gas-phase ligand-exchange reaction B(CH3)3 + Si2H6 → BH(CH3)2 + CH3SiH2SiH3 / ωB97M-V//ωB97X-D3(BJ) (remark: not checked against measurements) / ΔH‡(298 K) relative to separated reactants on the singlet surface 109.5 kJ/mol
gas-phase reaction SiH2Cl2 + H2O → SiH2Cl(OH) + HCl / r²SCAN-D4//PBE0-D3(BJ) (remark: not checked against measurements; the barrier from the reactants' complex may be much higher) / ΔH‡ (298 K), one step, relative to separated reactants 46.0 kJ/mol
the gas-phase reaction WHCl4 → WCl3 + HCl / PBE0-D3(BJ) (remark: not checked against measurements; the products need a change of spin) / ΔH‡_298K for a single step 180.2 kJ/mol / one-step activation entropy at 298 K and 1 bar 22 J/(mol K)
gas-phase reaction Sn(OEt)2 → Sn(OH)(OEt) + C2H4 / CCSD(T)//PBE0-D3(BJ) (remark: not checked against measurements) / ΔH‡_298K for a single step 260.8 kJ/mol
gas-phase ligand-exchange reaction SiH(CH3)3 + SiH2Cl2 → SiCl(CH3)3 + SiH3Cl / r²SCAN-D4//ωB97X-D3(BJ) (remark: not checked against measurements) / ΔH‡(298 K) relative to separated reactants on the singlet surface 135.0 kJ/mol
reaction of AlH(CH3)2 with HCOOH to form Al(HCOO)(CH3)2 and H2 in the gas phase / CCSD(T)//ωB97X-D3(BJ) (remark: the same calculation in ωB97M-V missed its lab check on activation energies; part of the path wasn't followed, so the barrier may be higher) / ΔH‡(298 K) relative to separated reactants on the singlet surface -105.8 kJ/mol
gas-phase abstraction from WCl6 by CH3 to form WCl5 and CH3Cl / r²SCAN-D4//ωB97X-D3(BJ) (remark: the same calculation in ωB97M-V missed its lab check on activation energies; strong spin-orbit coupling is left out) / ΔH‡(298 K) relative to separated reactants on the doublet surface -12.5 kJ/mol
gas-phase reaction Si(CH3)3(NHSi(CH3)3) + SiH3OH → Si(CH3)3(OSiH3) + Si(CH3)3(NH2), second reactant: a molecular model of a lone silanol, in its smallest model; surface modeled: silica / r²SCAN-D4//ωB97X-D3(BJ) (remark: not checked against measurements) / ΔH‡(298 K) relative to separated reactants on the singlet surface 69.9 kJ/mol